Calculated properties

At the DFT (r2SCAN) level, an N dangling bond (backed by three Ga) with O in place of the N near the interface of SiO2 on the polar faces of GaN (d = 1.1 Å into GaN, interface 2: N-polar GaN(000-1)/SiO2) (remark: one site in one model; not checked against measurements) shows a passivation reaction energy (negative if exothermic) exchanging atoms with O2 molecules and N2 molecules (Fermi level at mid-gap of GaN) of -4.32 eV.

At the hybrid DFT (HSE06) level, an N dangling bond (backed by three Ga) with O in place of the N near the interface of Si3N4 on the polar faces of GaN (d = 1.0 Å into GaN, interface 2: N-polar GaN(000-1)/Si3N4) (remark: one site in one model; not checked against measurements) shows a passivation reaction energy (negative if exothermic) exchanging atoms with O2 molecules and N2 molecules (Fermi level at mid-gap of GaN) of -4.07 eV.